Mn2TiSe6 [P-3m1, no. 164] (external pressure of 1 GPa) was studied in PBEsol+DMFT, where its long-time d-shell moment in the paramagnet (maximum over sites) equals 3.049 μ_B and its highest instantaneous on-site magnetic moment of the d electrons equals 3.304 μ_B. W5Ta4 [I4/mmm, no. 139] was studied in MACE-MPA-0 (machine-learned potential), where its modulus of rigidity (Hill average) equals 107.8 GPa, its Young's modulus (Voigt–Reuss–Hill average) equals 290.1 GPa, its single-crystal elastic constant C11 equals 476.9 GPa, its single-crystal elastic constant C12 equals 230.9 GPa, its single-crystal elastic constant C13 equals 222.2 GPa and its single-crystal elastic constant C33 equals 506.0 GPa.